Calculated properties

r2SCAN gives BaHfGe2Cl (Cc) (+1.2% uniaxial strain along [100]) a volume of 26.7 Å^3/atom.
PBE predicts that Sr2Bi2O4BrCl (Amm2) (-0.75% biaxial strain in the (001) plane) has a cell parameter a of 5.663 angstrom, a unit-cell edge length b of 5.785 angstrom, a c lattice constant of 13.05 angstrom, a D$_{calc}$ of 6.000 g/cm3, an avg. NN distance r$_{NN}$ of 2.503 angstrom and a minimum first-shell distance around Sr of 2.492 angstrom.
PBE predicts that KLiSO (P3m1) (remark: doubtful) has a hole eff. mass (directional harmonic avg.) of 2.083 m_e.
LDA gives t-elemental selenium a computed bandgap of 0.77 eV. Experimentally, it has a band gap of 1.86 eV.
PBE gives bismuth antimonide (R3m) (+3% biaxial strain in the (11-20) plane) a computed bandgap of 0.00 eV.
PBEsol gives AlMoN$_{2}$ (P-3m1) a volume of 9.1 Å^3/atom.
PET-MAD-S 1.6 (machine-learned potential) predicts that In4Te3S (Cmmm) (+1.6% biaxial strain in the (001) plane) has an E$_{strain}$ of 2.419 meV/atom and an average of the two in-plane principal stresses (tension taken as positive) of 0.764 GPa.
r2SCAN+D4 gives an isolated sheet of antimony(III) sulfide an EA of 5.03 eV.
PBE gives InAl$_{3}$As$_{4}$ (Cm) (+1% uniaxial strain along [001]) a computed bandgap of 1.20 eV.
PBE0 gives Al$_{2}$PAs (P3m1) a computed direct gap E$_{g}$,dir of 3.395 eV.
LDA predicts that CoAg (Pm-3m) has a magnetization M of 0.81 μ_B/atom.
MACE-MPA-0 (machine-learned potential) gives WMoNi$_{6}$ (P-6m2) (remark: without LO-TO splitting) a maximum zone-center phonon frequency (no LO-TO splitting) of 219 cm⁻¹.
PBEsol predicts that CsTlNb$_{2}$O$_{7}$ (P4/mmm) has a volume of 15.4 Å^3/atom.
PBE+rVV10L predicts that Y$_{6}$ScInN$_{8}$ (P2/m) has a hole eff. mass (directional harmonic avg.) of 0.435 m_e.
revPBE predicts that InBSb$_{2}$ (P3m1) (remark: without LO-TO splitting) has a maximum zone-center phonon frequency (no LO-TO splitting) of 491 cm⁻¹.
PET-OMat-S (machine-learned potential) predicts that Ta$_{4}$Co$_{6}$RhCu (Cm) has a volume of 13.2 Å^3/atom.